r²SCAN gives B2Al4As5P (space group P3m1) a density of 3.804 g/cm³, a mean distance to the nearest neighbour of 2.246 Å, a lattice constant a of 3.770 Å, a lattice constant c of 18.98 Å and a mean distance from the B site to its 4 nearest neighbours of 2.221 Å. r²SCAN gives chromium arsenide (space group I4<sub>1</sub>md) a density of 6.220 g/cm³, a mean distance to the nearest neighbour of 2.590 Å, a lattice constant a of 3.373 Å, a lattice constant c of 11.91 Å and a mean distance from the Cr site to its 6 nearest neighbours of 2.591 Å. As measured, CrAs (B31 (MnP type), Pnma) has a density of 6.81 g/cm³. r²SCAN gives V<sub>3</sub>Re<sub>2</sub>Al (space group P4/mmm) a density of 10.92 g/cm³, a mean distance to the nearest neighbour of 2.604 Å, a lattice constant a of 3.058 Å, a lattice constant c of 8.983 Å and a mean distance from the Re site to its 14 nearest neighbours of 2.793 Å. rev-vdW-DF2 predicts that W<sub>2</sub>VSnS<sub>8</sub> (space group Imm2) has a density of 5.800 g/cm³, a mean distance to the nearest neighbour of 2.423 Å, a lattice constant a of 3.262 Å, a lattice constant b of 24.36 Å, a lattice constant c of 5.721 Å and a mean distance from the Sn site to its 6 nearest neighbours of 2.554 Å. rVV10 predicts that AlSbSe<sub>4</sub> (space group C2/m) has a density of 5.148 g/cm³, a mean distance to the nearest neighbour of 2.633 Å, a lattice constant a of 11.95 Å, a lattice constant b of 3.818 Å, a lattice constant c of 6.622 Å and a β of the conventional cell of 97.07 °. GGA-PBEsol predicts that MnPt<sub>6</sub>In (space group P4/mmm) has a density of 18.30 g/cm³, a mean distance to the nearest neighbour of 2.738 Å, a lattice constant a of 3.931 Å, a lattice constant c of 7.870 Å and a mean distance from the Pt site to its 12 nearest neighbours of 2.781 Å. HSE06+D3 predicts that SeBr<sub>3</sub> (space group Cm) has a density of 3.875 g/cm³, a mean distance to the nearest neighbour of 2.457 Å, a lattice constant a of 6.872 Å, a lattice constant b of 11.70 Å, a lattice constant c of 7.314 Å and a β of the conventional cell of 111.7 °. r²SCAN predicts that HfMnAuRh (space group F-43m) has a density of 13.16 g/cm³, a mean distance to the nearest neighbour of 2.796 Å, a lattice constant a of 6.456 Å and a mean distance from the Au site to its 8 nearest neighbours of 2.796 Å. r²SCAN predicts that Zr<sub>6</sub>RuIn<sub>2</sub> (space group P-62m) has a density of 7.380 g/cm³, a mean distance to the nearest neighbour of 2.876 Å, a lattice constant a of 8.187 Å, a lattice constant c of 3.403 Å and a mean distance from the In site to its 9 nearest neighbours of 3.072 Å. r²SCAN+D3(BJ) predicts that CuSF (space group C2/m) (remark: doubtful) has a density of 4.424 g/cm³, a lattice constant a of 4.689 Å, a lattice constant b of 5.060 Å, a lattice constant c of 7.303 Å and a β of the conventional cell of 96.74 °. r²SCAN gives SbAlF<sub>6</sub> (space group R-3) a density of 4.092 g/cm³, a mean distance to the nearest neighbour of 1.860 Å, a lattice constant a of 5.139 Å and a mean distance from the Sb site to its 6 nearest neighbours of 2.204 Å. r²SCAN gives MgHg<sub>2</sub>ZnTe<sub>4</sub> (space group R3m) a density of 7.763 g/cm³, a mean distance to the nearest neighbour of 2.955 Å, a lattice constant a of 4.215 Å, a lattice constant c of 41.76 Å and a mean distance from the Mg site to its 6 nearest neighbours of 2.969 Å. GGA-PBEsol predicts that rock salt sodium hydride has a density of 1.447 g/cm³, a mean distance to the nearest neighbour of 2.397 Å, a lattice constant a of 4.794 Å and a mean distance from the Na site to its 6 nearest neighbours of 2.397 Å. Measurements on it find a density of 1.36 g/cm³ (rock salt, X-ray density) and a = 4.89 Å (rock salt). r²SCAN gives Mg<sub>3</sub>SSe<sub>2</sub> (space group P3m1) a density of 2.918 g/cm³, a mean distance to the nearest neighbour of 2.510 Å, a lattice constant a of 4.150 Å, a lattice constant c of 20.06 Å and a mean distance from the Mg site to its 4 nearest neighbours of 2.531 Å. r²SCAN gives Sc3VC2P2 (space group P-3m1) a density of 3.949 g/cm³, a mean distance to the nearest neighbour of 2.324 Å, a lattice constant a of 3.298 Å, a lattice constant c of 24.26 Å and a mean distance from the Sc site to its 3 nearest neighbours of 2.290 Å. r²SCAN predicts that CsCdAlP2 (space group C2/m) has a density of 3.904 g/cm³, a mean distance to the nearest neighbour of 2.691 Å, a lattice constant a of 13.73 Å, a lattice constant b of 4.146 Å, a lattice constant c of 10.11 Å and a β of the conventional cell of 98.66 °. r²SCAN gives TaWNiAl (space group F-43m) a density of 12.56 g/cm³, a mean distance to the nearest neighbour of 2.684 Å, a lattice constant a of 6.199 Å and a mean distance from the W site to its 8 nearest neighbours of 2.684 Å. HSE predicts that MgBePbSiAs4 (space group C2) has a density of 5.063 g/cm³, a mean distance to the nearest neighbour of 2.371 Å, a lattice constant a of 8.104 Å, a lattice constant b of 11.31 Å, a lattice constant c of 12.85 Å and a β of the conventional cell of 108.3 °. r²SCAN predicts that Au<sub>5</sub>Al<sub>3</sub> (space group Cmmm) has a density of 13.48 g/cm³, a mean distance to the nearest neighbour of 2.718 Å, a lattice constant a of 6.879 Å, a lattice constant b of 8.723 Å, a lattice constant c of 4.377 Å and a mean distance from the Au site to its first shell of neighbours of 2.893 Å. HSE gives NaLa<sub>2</sub>TlS<sub>4</sub> (space group P2/m) a density of 4.714 g/cm³, a mean distance to the nearest neighbour of 2.958 Å, a lattice constant a of 7.375 Å, a lattice constant b of 4.254 Å, a lattice constant c of 7.533 Å and a β of the conventional cell of 109.2 °. r²SCAN gives Cd<sub>6</sub>BeTe<sub>7</sub> (space group R3m) a density of 5.575 g/cm³, a mean distance to the nearest neighbour of 2.756 Å, a lattice constant a of 4.550 Å, a lattice constant c of 78.58 Å and a mean distance from the Be site to its 4 nearest neighbours of 2.639 Å. GGA-PBEsol gives Ca<sub>2</sub>SiTe<sub>4</sub> (space group P2/m) a density of 4.994 g/cm³ and a mean distance to the nearest neighbour of 2.900 Å. r²SCAN predicts that Co2Al2Cu3 (space group I4mm) has a density of 7.277 g/cm³, a mean distance to the nearest neighbour of 2.466 Å, a lattice constant a of 2.861 Å, a lattice constant c of 20.21 Å and a mean distance from the Al site to its 12 nearest neighbours of 2.603 Å. r²SCAN+rVV10 gives Fe<sub>2</sub>ClI<sub>5</sub> (space group Amm2) a density of 5.063 g/cm³, a mean distance to the nearest neighbour of 2.619 Å, a lattice constant a of 6.446 Å, a lattice constant b of 12.01 Å, a lattice constant c of 6.621 Å and a mean distance from the Fe site to its first shell of neighbours of 2.356 Å. HSE gives Zn<sub>2</sub>SeS (space group Pmc2<sub>1</sub>) a density of 4.668 g/cm³, a mean distance to the nearest neighbour of 2.380 Å, a lattice constant a of 3.928 Å, a lattice constant b of 6.804 Å, a lattice constant c of 6.437 Å and a mean distance from the Zn site to its 4 nearest neighbours of 2.409 Å. rev-vdW-DF2 gives TeSeO<sub>4</sub> (space group C2) a density of 4.814 g/cm³, a mean distance to the nearest neighbour of 1.817 Å, a lattice constant a of 13.67 Å, a lattice constant b of 7.894 Å, a lattice constant c of 9.717 Å and a β of the conventional cell of 134.6 °. When TeSeO4 (Cc) is measured, the density is 4.927 g/cm³ (X-ray diffraction). r²SCAN predicts that In<sub>5</sub>N<sub>2</sub>As<sub>3</sub> (space group R3m) has a density of 5.998 g/cm³, a mean distance to the nearest neighbour of 2.378 Å, a lattice constant a of 3.992 Å, a lattice constant c of 49.75 Å and a mean distance from the In site to its first shell of neighbours of 2.472 Å. r²SCAN gives NaCa<sub>3</sub>Ta<sub>2</sub>O<sub>9</sub> (space group P-3m1) a density of 5.484 g/cm³, a mean distance to the nearest neighbour of 2.104 Å, a lattice constant a of 5.673 Å, a lattice constant c of 7.053 Å and a mean distance from the Ca site to its 12 nearest neighbours of 2.860 Å. GGA-PBEsol gives Pb<sub>2</sub>Cd<sub>2</sub>SnSe<sub>5</sub> (space group P1) a density of 7.494 g/cm³ and a mean distance to the nearest neighbour of 2.874 Å. GGA-PBEsol gives RbCl<sub>3</sub> (space group R-3m) a density of 1.874 g/cm³, a mean distance to the nearest neighbour of 2.533 Å, a lattice constant a of 5.331 Å, a lattice constant c of 20.72 Å and a mean distance from the Rb site to its 6 nearest neighbours of 3.294 Å. HSE gives CaAg<sub>2</sub>S<sub>2</sub> (space group I4<sub>1</sub>/amd) a density of 4.826 g/cm³, a mean distance to the nearest neighbour of 2.484 Å, a lattice constant a of 5.914 Å, a lattice constant c of 12.59 Å and a mean distance from the Ca site to its 6 nearest neighbours of 2.927 Å. r²SCAN predicts that Pd<sub>3</sub>InSn<sub>2</sub> (space group P6<sub>3</sub>/mmc) has a density of 9.058 g/cm³, a mean distance to the nearest neighbour of 2.778 Å, a lattice constant a of 5.627 Å and a lattice constant c of 8.978 Å.